AsI₃S₂₄ [R3m, no. 160] was studied in HSE06, where its calculated least direct gap equals 3.23 eV.
F₅LiV [C2/c, no. 15] was studied in r²SCAN+U (remark: the magnetic order is undecided), where its largest atomic moment equals 0.77 μB, its magnetisation equals 0.14 T and its lead of parallel spins over the best other order equals 0.0 meV per magnetic atom.